Calculated properties

HSE predicts that Cu at an interstitial site complexed with a substitutional Ca impurity at the Hf site (Cu_i–Ca_Hf) in monoclinic HfO2 (charge 0, spin 1/2, about C1 symmetry, nucleus: O with 1 Cu at 1.93 Å and 3 Hf at 2.14 to 2.21 Å, 1.93 Å from the atom with the most spin) has a principal ¹⁷O hyperfine value (smallest in size) of -16.9 MHz, a principal ¹⁷O hyperfine value (middle in size) of -17.0 MHz, a principal ¹⁷O hyperfine value (largest in size) of -63.6 MHz and a core-polarization part of the isotropic ¹⁷O hyperfine coupling of 12.3 MHz.

HISS predicts that V_N + O near the SiO2/GaN(1-100) interface (depth in GaN = 0.5 Å, relative to interface 1) (remark: one site in one model; shallow levels aren't counted) has a stable charge with the Fermi level at the VBM of GaN of 1 e and a stable charge with the Fermi level at the CBM of GaN of -1 e.

r2SCAN+rVV10 predicts that the etch step (*O)2SiF2 + CF3(g) → (*O)SiF2• + *OCF3 (CF3• breaking the Si-O back bond, from the O side; once the site has reacted with 1 HF) on amorphous SiO2 surface with an F coverage of 4.1 nm⁻² (starting geometry around one Si atom: Si-F bonds of 1.56 and 1.57 Å, Si-O bonds of 1.60 and 1.60 Å, in a cell of 1.45 nm²) (remark: a structure isn't fully relaxed; one patch of a glass that a learned potential made; one site of one small amorphous model; the surface is metastable, as it has a lower form) has a zero-point correction to the transition-state energy (relative to the separated reactants) of -0.04 eV, a zero-point correction to the adsorption energy before reaction of 0.02 eV and a zero-point correction to the reaction energy (from the separated reactants to the product) of 0.04 eV.

PBEsol on HSE06 geometries predicts that a substitutional P impurity at the Si site complexed with a substitutional Mg impurity at the Si site (PSi–MgSi) in β-Si3N4 in P6_3/m (charge 0, spin 1/2, about C1 symmetry, nucleus: Mg with 4 N at 1.92 to 2.00 Å, part of the defect, 2.0 Å from the atom with the most spin) has a net spin on the atom (in its Voronoi cell) of 0.000 electrons.

rev-vdW-DF2 predicts that an ordered monolayer of the thiol C11H22S (R-SH → RS* + H*, R = undec-10-enyl, H* on a surface anion) on clean rutile SnO2 (110) surface (2.33 molecules/nm², 1 per cell) (remark: not checked against measurements; sensitive to the slab's thickness) has a reaction energy per molecule (from the uncoated surface and the gas, negative if favourable) of -2.73 eV and a reaction energy per area (from the uncoated surface and the gas, negative if favourable) of -6.4 eV/nm².

ωB97M-V/SMD//B3LYP-D4 predicts that the reaction of the F⁻ anion with Si(OH)F2–OSiH3 (model compound for SiO2) that cleaves the Si–O linkage in water (associative pathway, 4 additional explicit waters, etchant concentration 1 mol/L) (remark: this method missed its lab check; the change with temperature is unreliable) has a Gibbs energy barrier at 80 °C (largest rise from the reactants or any minimum reached first) of 65.8 kJ/mol and a log10 of the Eyring rate per bond in s⁻¹ (80 °C, 1 mol/L of etchant) of 3.1.

harmonic transition-state theory on optB88-vdW//rev-vdW-DF2 predicts that the reaction MoO2(acac)2* → MoO2(acac)* + acac* on Mo(110) precovered with 9.1 NH per nm² (1.75 nm² cell, acac: acetylacetonate) (remark: the same calculation in rev-vdW-DF2 missed its lab check on clean surfaces' barriers; the layer has a lower arrangement that the search missed; the barrier may be too high, as the path starts above the reactants' lowest state; the layer rearranges into a higher form than its reference, and a lower one may exist; any barrier to entering the layer is left out; only an estimate, as no saddle converged; may be too fast, as any rise to the separated fragments isn't counted) has a log10 of the reaction probability per collision from the gas (300 °C, if the layer doesn't block it) of 0.0.

r2SCAN+rVV10 gives the reaction 1/2 I2(g) → I(surface) on initially clean Rh(111) after adsorption of 4.0 I atoms per nm² (periodic surface cell, 0.75 nm² in area) (remark: this method missed its lab check; r2SCAN+rVV10's magnetism here may be an artefact) a mean reaction energy (from zero up to this coverage) of -2.48 eV and a mean reaction energy (from 1.3 per nm² up to this coverage) of -2.46 eV.

HISS predicts that C on O's site next to a vacancy of O in beta-Ga2O3 in C2/m (on the O site with 4 Ga neighbours at a mean 2.01 Å and the O site with 3 Ga neighbours at a mean 1.87 Å, net spin 1 μB at charge -1 and 0 μB at charge -2, in a metastable form at charge -1) (remark: one charge is never the lowest (negative U); the host also self-traps holes; such values missed their lab check) has a vertical emission energy if radiative (hole capture at charge -2) of 2.56 eV and a vertical photoionization energy (hole release from charge -1) of 5.21 eV.

HSE06-D3(BJ)//r2SCAN+rVV10 predicts that the reaction MgCl2* + DME(g) → MgCl2(DME)* (DME = 1,2-dimethoxyethane) at a top Mg atom (originally bonded to 5 O) on bare MgO(100) (1.41 nm² cell) (remark: not checked against measurements; a state may be metastable) has a reaction energy of the ligand's uptake of -1.33 eV.

binary-encounter-Bethe (BEB) theory on G0W0 levels//ωB97X-D3(BJ) gives gaseous Co(OH)2 (name: dihydroxocobalt) (remark: not checked against measurements) an electron-impact ionization rate coefficient (Maxwellian electrons, kT = 2 eV) of 1.4e-16 m³/s, an electron-impact ionization rate coefficient (Maxwellian electrons, kT = 3 eV) of 1.3e-15 m³/s, an electron-impact ionization rate coefficient (Maxwellian electrons, kT = 5 eV) of 8.8e-15 m³/s and an electron-impact ionization rate coefficient (Maxwellian electrons, kT = 10 eV) of 4.8e-14 m³/s.

r2SCAN+rVV10 predicts that monoclinic (P21/c) Hf0.5Zr0.5O2 with Ba on 6.25% of the cation sites and compensating vacancies on 3.12% of the O sites (clamped to the polar phase's (111) plane at 0% biaxial strain, in its own lowest orientation, one quasi-random Hf15Zr15Ba2O62 cell) has a density of 7.663 g/cm³ and an effective polar phonon frequency of 301 cm-1.

HISS gives interstitial H in amorphous In-Mg oxide (In:Mg = 5:1) (145-atom sample no. 6) (remark: a learned potential made the glass; the activation energy is too high, to judge by measurements on In-Ga-Zn oxides) a long-range migration barrier from the deepest site (charge +1) of 1.49 eV.

transition-state theory on r2SCAN+rVV10 predicts that the reaction Si-O + CH3OH → Si-OCH3 + H-O of one molecule with one Si-O bond in borophosphosilicate glass with a 3:2:14 molar ratio of boron to phosphorus to silicon (model composition Si28B6P4O75) (one representative site, d(Si–O) = 1.6 Å, ∠Si–O–Si = 138°, attacked Si bound to 4 O, leaving O to 2 Si) (remark: not checked against measurements; the glass is a bond-switching model; a higher saddle may lie on the way; no tunnelling or back reaction) has a log10 of the prefactor in s⁻¹ (including the zero-point term, 900 °C) of 13.3.

PBEsol on HSE06 geometries predicts that Hg on Al's site in alpha-Al2O3 in R-3c (charge +1, spin 1, about C3 symmetry, nucleus: Al with 6 O at 1.84 to 1.98 Å, 3.27 Å from the atom with the most spin, mean of 3 alike) has a quadrupole coupling eQVzz/h of ²⁷Al of 2.59 MHz and a net spin on the atom (in its Voronoi cell) of 0.000 electrons.

HSE gives interstitial H near the interface of SiO2 on the polar faces of Al0.25Ga0.75N (1.5 Å into the amorphous SiO2 from interface 1, the metal face, (0001), of Al0.25Ga0.75N against SiO2, bonded to 1 O at charge +1, bonded to 1 Ga at charge -1) (remark: one site in one model; the H stays a proton, with its electrons on the stack's own atoms) a net spin moment (charge state 0) of 1 μB, a length of the H atom's shortest bond, to O (charge state 0) of 0.965 Å, an intrinsic atomic orbital (IAO) charge of the H atom (charge state 0) of 0.44 e and a largest Hirshfeld spin of one atom, on Ga (charge state 0) of 0.53 μB.

ωB97M-V/SMD//B3LYP-D4 gives the first intermediate in the aqueous cleavage of the Ge-N bond of GeF3-NH2 (a cluster model of the oxidised surface of a nitride of Ge) by H3PO4 (3 further explicit waters, etchant at 1 mol/L, associative path; at this point: adduct) a Ge-N Wiberg bond order (bond to the leaving group) of 0.54, an intrinsic atomic orbital charge on the central Ge of 1.89 e, an intrinsic atomic orbital charge on the leaving N of -0.75 e and a Ge-O Wiberg bond order (new bond) of 0.66.

PBEsol on rescaled r2SCAN geometries gives C at an interstitial site (C_i) in Os in P6_3/mmc (p(CH4) = p(H2) = 1 bar, assuming no compound formation) (remark: the same calculation in r2SCAN missed its lab check on heats of solution) a log10 of the solubility in C atoms per host atom (100 °C) of -48.7, a log10 of the solubility in C atoms per host atom (400 °C) of -24.7 and a log10 of the solubility in C atoms per host atom (800 °C) of -13.4.

r²SCAN gives a substitutional S impurity at the N site complexed with a substitutional Cd impurity at the Ga site (SN–CdGa) in wurtzite GaN in P6_3mc (charge 0, Cs symmetry, local vibrational mode: the 2nd highest of 3, in a phonon gap) (remark: its lab check passed, but had no case like this) a harmonic wavenumber of 421 cm-1 and a harmonic wavenumber (³⁴S in place of ³²S at the defect's S) of 412 cm-1.

PW6B95-D3(BJ)//ωB97X-D3(BJ) gives the homogeneous gas-phase protolytic reaction between PtF6 and PH3 producing Pt(PH2)F5 and HF (remark: the same calculation in ωB97M-V missed its lab check on transition metals' reaction enthalpies; a species has a lower, rearranged form; strong spin-orbit coupling is left out; a species is a high-lying triplet, not what would really form) a reaction enthalpy at 298 K of -228.6 kJ/mol.

r2SCAN+rVV10//rev-vdW-DF2 gives the reaction SiH3SiH2* → SiH3* + SiH2* on Ni/Si-terminated NiSi(010) (axes b < a < c) (remark: the same calculation in rev-vdW-DF2 missed its lab check; further bonds break past the saddle) an activation barrier from the adsorbed reactant of 0.32 eV.

r²SCAN predicts that Ga on an interstitial site at the 90° Lomer dislocation in Si in Fd-3m (Burgers vector 1/2⟨110⟩, line along ⟨110⟩, glide plane (001), core structure: 5/7 ring, one defect per 15.4 Å of line) (remark: not checked against measurements; the crystal between the cell's cores is strongly sheared) has a transition level above the bulk valence band (+1/-1, at the core) of 0.45 eV.

r2SCAN + harmonic transition-state theory predicts that S diffusing interstitially in IrSi in Pnma (via kick-out of Si by S, along the fastest direction [001], p(H2S) = p(H2) = 1 bar, assuming a dilute solution and no compound formation) (remark: not checked against measurements; one saddle of the network is mostly a move of host atoms, with an assumed prefactor) has a log10 of the permeability in atoms/(m s) (100 °C) of -47.1, a log10 of the permeability in atoms/(m s) (400 °C) of -17.3 and a log10 of the permeability in atoms/(m s) (800 °C) of -3.4.

transition-state theory on rev-vdW-DF2//r2SCAN+rVV10 gives the reaction OH* + H* → O* + H2(g) (elimination from an adsorbed fragment; the group's H leaves with the other site's H, and its O atom bonds to that site) at two bonded surface atoms (Al-OH and N-H) on (10-10)-oriented AlN surface, otherwise free of adsorbates (simulation box cross-sectional area: 1.23 nm2) (remark: not checked against measurements; its electronic state is in doubt) a log10 of the rate constant of crossing the barrier in s⁻¹ (1100 °C) of -3.0, a log10 of the rate constant of crossing the barrier in s⁻¹ (1350 °C) of -0.6 and a log10 of the rate constant of crossing the barrier in s⁻¹ (1600 °C) of 1.2.

G0W0@ωB97X-D3(BJ)//ωB97X-D3(BJ) gives gaseous S(OtBu)2 (name: bis(tert-butoxo)sulfur) a binding energy of occupied level 13 (counted from the highest, with levels of like energy grouped) of 15.7 eV, a binding energy of occupied level 14 (counted from the highest, with levels of like energy grouped) of 16.0 eV, a binding energy of occupied level 15 (counted from the highest, with levels of like energy grouped) of 16.6 eV, a binding energy of occupied level 16 (counted from the highest, with levels of like energy grouped) of 17.7 eV and a binding energy of occupied level 17 (counted from the highest, with levels of like energy grouped) of 19.0 eV.

r²SCAN predicts that SnO2 (P42/mnm) with Br on 1.04% of the O sites (5.7×10²⁰ cm⁻³) (periodic array of neutral dopants, at the undoped r2SCAN lattice, site symmetry mm2, no spin-orbit coupling) (remark: not checked against measurements; another form is close in energy, and other methods may prefer it) has a dopant scattering potential for electrons (rms matrix element times cell volume, between states 0.57 Å⁻¹ apart and 1.07 eV from the band edge) of 80 eV Å³.

r²SCAN gives an O atom (bonded to 4 Zn; 2.55 Å from the defect) at an O vacancy (charge +2; the missing O was bonded to 1 In and 3 Zn; nearest metals Zn at 1.9 Å, Zn at 2.3 Å, In at 2.3 Å, Zn at 2.6 Å and Zn at 2.9 Å) in amorphous oxide of In and Zn in the atomic ratio 1:2 (remark: not checked against measurements; a learned potential made the glass; without the cell's charged background, about 0.2 eV higher per unit of positive charge; with the core hole its sign may differ) an initial-state O 1s binding-energy shift (relative to its element's mean in the defect-free film) of -0.02 eV and an initial-state O 1s binding-energy shift (relative to the same atom without the defect) of 0.14 eV.

r²SCAN predicts that Ag diffusing by the vacancy mechanism in NbSi2 in P6_222 (substitutional on the Si site, paired with V_Si) (remark: not checked against measurements) has a solute-vacancy binding energy (positive if they attract) of 0.27 eV.

RPBE//rev-vdW-DF2 gives the HCOOH* → HCOO* + H* step on an Ru(10-15) slab with 2.4 Me-amd per nm² already adsorbed (1.69 nm² cell, Me-amd: N,N'-dimethylacetamidinate) (remark: not checked against measurements) a reaction energy (each species adsorbed separately) of -1.00 eV.

rev-vdW-DF2 gives HF adsorbed on CsCl-type RuSi(110), Ru/Si termination, F precoverage 10.3 nm⁻² (slab area 0.97 × 10⁻¹⁴ cm² per cell) (remark: this method missed its lab check on clean surfaces; the surface itself rearranges; the layer rearranges into a lower form than its reference; the layer has a lower arrangement that the search missed; the search may have missed a lower arrangement of the layer; may include a further rebuilding of the surface; the layer is metastable) an adsorption energy (negative if bound) of -0.58 eV.

r²SCAN predicts that In-site Ga near the a-HfO2/a-In2O3 interface (3.1 Å deep in a-In2O3, measured from interface 1) (remark: one site in one model; a metastable level in HSE06; the glass itself may hold the carrier; involves a charge at which the stack's own anions bond to each other; the same calculation in HSE06 missed its lab check) has a transition level above valence band of amorphous In2O3 (+2/+1) of 1.11 eV.

rev-vdW-DF2//r2SCAN+rVV10 predicts that the reaction O-H* + ZrCl4 → O-ZrCl3* + HCl (first ligand exchange) on hydroxylated bixbyite In2O3(111), with 3.4 bridging OH per nm² (1.78 nm² cell) (remark: not checked against measurements; includes a rearrangement of the surface) has an adsorption energy before reaction (negative if bound) of -2.41 eV.